| compound | space group | theory | birefringence at a wavelength of 589 nm | n at 589 nm | theoretical energy of the absorption threshold above the fundamental gap [eV] |
|---|---|---|---|---|---|
| Ag3I2Cl | No. 44 | an independent-particle absorption spectrum (r²SCAN+rVV10, shifted to HSE06's gap) | 0.045 | 2.21 | 0.04 |
| antimony(III) oxychloride | No. 14 | an independent-particle absorption spectrum (r²SCAN, shifted to HSE06's gap) | 0.081 | 2.09 | 0.21 |